{"compound": "AuIn6Ge2", "space_group": "P-62m", "method": "DFT-r2SCAN", "hyperbolic bandwidth [eV]": 0.00, "⟨ε2^inter⟩ (800–2500 nm)": 86}